## wet-etch step in which aqueous HF cleaves the Si-H bond of SiGe (modeled as the cluster Si(GeH3)3-H), 1 M etchant, 3 more waters treated explicitly, associative channel
ωB97M-V/C-PCM//B3LYP-D4 results
remark: this method missed its lab check; in ωB97M-V/SMD it lies below a neighboring minimum, so is no barrier from that side
free energy of TS1 with respect to the isolated reactants at 25 °C (Si–F formation with 2 H transfers): 96.4 kJ/mol

## H2 adsorbate on Ru(0001) precovered with acetylacetonate (acac) at an areal density of 2.5 nm⁻², 1.59 nm² cell, acac: acetylacetonate
optB88-vdW//rev-vdW-DF2 results
remark: the same calculation in rev-vdW-DF2 missed its lab check on clean surfaces; it may split as it lands; the clean surface's cell may differ in width
ΔE_ads relative to the clean surface (positive = weaker adsorption): -0.02 eV

## amorphous InGaZnO4, In atom (neighbours O at 2.11, 2.12, 2.16, 2.18, 2.30 and 2.41 Å; nearest metal Ga at 3.00 Å; 2.46 Å from the defect) at interstitial H (charge +1; as a hydroxyl; nearest metals Zn at 2.3 Å, Zn at 2.5 Å, In at 2.5 Å, In at 2.6 Å and In at 2.8 Å)
HSE06 on r2SCAN geometries results
remark: such values missed their lab check, which had only other elements; a learned potential made the glass
¹¹⁵In nuclear quadrupole coupling constant (C_Q): -221 MHz
electric field gradient asymmetry parameter: 0.33

## α-cristobalite SiO2(101) surface with 4.9 single silanols/nm², etch step (*O)3Si(SH) + H2O(g) → (*O)2Si(OH)(SH) + *OH (H2O breaking the Si-O back bond), in-plane cell area of 1.63 nm²
r2SCAN+rVV10 results
out-of-plane dipole change per cell with the reaction products still adsorbed (relative to the surface before reaction, positive outwards): 0.10 e Å

## hexafluorobutadiene adsorbed on Si(100)-(2×1), with one Cl on each dimer atom, coverage 0.85 per nm², intact
r2SCAN+rVV10 results
net charge of the adsorbed species by Bader partitioning: -0.01 e
adsorbate-induced shift of the vacuum level: -0.03 eV

## beta-Ga2O3, point defect C(O), q = +1, S = 1/2, 3-fold coordinated O site with a mean Ga–O distance of 1.87 Å, approximate Cs symmetry
PBEsol on HSE06 geometries results
remark: this charge is never the stable one
combined contribution of all carbon atoms to the net spin magnetisation: 0.54 electrons
combined contribution of all gallium atoms to the net spin magnetisation: 0.12 electrons
combined contribution of all oxygen atoms to the net spin magnetisation: 0.33 electrons

## removal of one chlorine atom from an isolated PH2Cl molecule to leave PH2
PBE0-D3(BJ)//ωB97X-D3(BJ) results
remark: not checked against measurements
bond dissociation energy D_0: 3.30 eV

## hydroxylated MgO(111), with 13.1 bridging OH per nm², surface O atom (bonded to H and 3 Mg, and to Hf of the adsorbate; donating an H bond to Cl; 0.2 Å above the adsorbate-free surface's top heavy atom; one of 3 alike) beside intact adsorbed HfCl4, coverage 1.09 per nm²
PBEsol ΔSCF on r2SCAN+rVV10 geometries results
remark: its lab check passed, but had no case like this
oxygen 1s ionisation energy referred to the adsorbate-free surface's vacuum level after calibration against a single measured line: 534.34 eV
ΔBE(O 1s) vs. the substrate peak: 1.98 eV

## clean α-Al2O3(0001) surface, ordered monolayer of the sulfonic acid C18H38O3S (R-SO3H → RSO3* + H*, R = octadecyl, H* on a surface anion), packing density 2.56 molecules/nm², 1 per supercell
rev-vdW-DF2 results
number of gauche defects in the tails: 0 per cell
avg. no. of bonds to substrate: 2 per molecule
average length of the bonds between the molecule's oxygen and surface aluminum: 1.88 angstrom

## Σ25 (430)[001] symmetric tilt grain boundary in CsCl-type NiAl
r²SCAN results
remark: not checked against measurements; may depend on the cell's size
γGB: 1.059 J/m2
excess volume per unit interface area: 0.27 angstrom

## pristine TiN (100) facet, C atom (bonded to H, O and 2 C) of intact adsorbed AlMe2(OiPr), adsorption density 0.86 nm⁻²
r2SCAN on r2SCAN+rVV10 geometries results
remark: the hole is probably overscreened in this small cell
Q_Bader of C (final state, incl. core-hole charge): -0.53 e
core-hole-induced increase in the adsorbate's Bader electron count (overestimates CT): 0.44

## Si–H bond cleavage by H2O in the Si(SiH3)(SnH3)(OH)–H cluster model of SiGeSn in aqueous solution, 3 additional explicit water molecules, pure water, direct pathway without an adduct
r2SCAN-D4/SMD//B3LYP-D4 results
remark: this method missed its lab check
Gibbs free energy barrier at 25 °C (largest rise from the reactants or any preceding minimum): 89.1 kJ/mol
log10 of the pseudo-first-order Eyring rate constant per bond in s⁻¹ at 25 °C in pure water: -2.8

## Si-F bond breaking in Si(OH)3-F (etchant: H3PO4, solvent: water), 1 M etchant, 3 more waters treated explicitly, associative channel
ωB97M-V/SMD//B3LYP-D4 results
remark: this method missed its lab check
Gibbs free energy barrier at 25 °C (largest rise from the reactants or any preceding minimum): 69.5 kJ/mol
log10 of the Eyring rate constant per bond (s⁻¹) at 25 °C and 1 M etchant: 0.6
log_10 of the per-bond second-order Eyring rate constant (M⁻¹ s⁻¹) at 25 °C in the dilute limit: 0.6

## 4H-SiC(11-20) with H on all other sites, reaction SiH2(g) → SiH2* (addition to dangling bonds; the Si atom bridges the two sites) at two bonded surface atoms (bare Si and bare C), surface supercell of 1.07 nm²
r2SCAN+rVV10 results
remark: a structure isn't fully relaxed
ΔZPE of reaction (separated reactants → product): 0.20 eV

## amorphous In-Ga-Zn oxide (In:Ga:Zn = 5:1:6), O atom (bonded to 2 In and 2 Zn; 3.49 Å from the defect) at interstitial H (charge +1; as a hydroxyl; nearest metals Zn at 2.2 Å, Zn at 2.3 Å, Zn at 2.4 Å, In at 2.8 Å and In at 2.9 Å)
r²SCAN results
remark: not checked against measurements; a learned potential made the glass; without the cell's charged background, about 0.2 eV higher per unit of positive charge; with the core hole its sign may differ
initial-state O 1s core-level binding energy shift relative to the O average in the defect-free film: 0.13 eV
initial-state O 1s core-level binding energy shift relative to the same atom in the defect-free structure: 0.40 eV

## AlMe3 adsorbed on bare monoclinic HfO2(001), adsorbed as the whole molecule, 0.95 per square nanometre
r2SCAN+rVV10 results
remark: the surface is metastable, as it has a lower form; at best metastable, as a reacted form is lower in r2SCAN+rVV10
surface preparation energy (distortion to the adsorption geometry): 0.64 eV
E_def(adsorbate): 1.14 eV
adsorbate-surface interaction energy E_int at the adsorbed geometry: -4.20 eV
non-local van der Waals contribution to the adsorption energy: -0.42 eV

## gas-phase reaction IrCl(cod) → IrCl + cod, cod: 1,5-cyclooctadiene
a collision-limit estimate on ωB97M-V//PBE0-D3(BJ) results
remark: not checked against measurements; unsure, as CCSD(T) disagrees; spin-orbit coupling is treated only roughly
upper-limit estimate of log10(k∞ / s⁻¹) at T = 200 °C: -24.1
upper-limit estimate of log10(k∞ / s⁻¹) at T = 300 °C: -16.5
upper-limit estimate of log10(k∞ / s⁻¹) at T = 400 °C: -11.1

## reaction IrCp(CO)2* → IrCp(CO)* + CO* on Ir(211)
r2SCAN+rVV10//rev-vdW-DF2 results
remark: the same calculation in rev-vdW-DF2 missed its lab check; a pose with a barely broken bond is lower; it probably has a faster way to split
forward activation barrier from the adsorbed reactant: 0.06 eV

## gaseous SbCl3(NH3), name: amminetrichloroantimony
binary-encounter-Bethe (BEB) theory on Hartree-Fock orbitals with an ωB97M-V threshold results
remark: not checked against measurements
total EI cross section (10 eV): 0.0424 Å²
total EI cross section (12 eV): 0.437 Å²
total EI cross section (15 eV): 2.46 Å²
total EI cross section (20 eV): 6.41 Å²
total EI cross section (30 eV): 11.7 Å²
total EI cross section (50 eV): 15.8 Å²

## CH3CCH3 adsorbed on W(110)
rev-vdW-DF2 results
remark: this method missed its lab check
ΔE_form (ref. CH4(g) and H2(g)): 1.50 eV

## Pt (Fm-3m), Mg on Pt's site at the intrinsic stacking fault on (111)
r²SCAN results
remark: this method missed its lab check
Δγ per 1% of sites (dilute random solution estimate): -6.1 mJ/m²

## NiAs-type LaI
PBEsol + Boltzmann transport with electron-phonon scattering results
remark: the same calculation in r2SCAN missed its lab check on Hall coefficients for a constant mean free path; the structure isn't fully relaxed; without dispersion, so weakly bound layers or chains may lie too far apart; so anisotropic that a polycrystal's value can lie far from the mean
normal Hall coefficient at 295 K (low field along a, negative for n-type conduction): -8.12 ×10⁻¹⁰ m³/C
295 K low-field ordinary Hall coefficient (B along c, electrons negative, holes positive): -13.4 ×10⁻¹⁰ m³/C
ordinary Hall coefficient R0 in the weak-field limit at 295 K, averaged over directions (negative for electron-like carriers): -9.88 ×10⁻¹⁰ m³/C
lattice-scattering-limited Hall mobility at 295 K based on averages over directions: 38 cm²/(V s)

## amorphous indium gallium zinc oxide with an atomic ratio of In:Ga:Zn = 4:1:1, O atom (neighbours Ga at 1.82 Å (which has 4 O), Zn at 1.85 Å (4 O), In at 2.22 Å (4 O); 3.37 Å from the defect) at an O vacancy (charge 0; the missing O was bonded to 3 In and 1 Ga; nearest metals Ga at 1.5 Å, In at 1.8 Å, In at 2.3 Å, In at 2.8 Å and In at 3.8 Å), 1 eV line broadening, absolute energy scale set by the measured peak of ZnO
r2SCAN with a full core hole results
remark: such values missed their lab check; a learned potential made the glass
O K-edge NEXAFS peak position (5th of 6): 540.7 eV
O K-edge NEXAFS peak position (6th of 6): 546.7 eV

## post-reaction complex of the ligand exchange Ga(CH3)3 + AlH3 → GaH(CH3)2 + AlH2(CH3) in the gas phase, S = 0
ωB97X-D3(BJ) results
Ga–C distance (bond broken in the reaction): 3.90 angstrom
Mayer bond order of the reaction's scissile Ga–C bond: 0.00
Al–H distance (bond broken in the reaction): 1.74 angstrom
Mayer bond order of the reaction's scissile Al–H bond: 0.50
distance between the Ga and H atoms that become bonded in the reaction: 1.76 angstrom
gallium-hydrogen bond order from Mayer analysis for the bond that the reaction forms: 0.43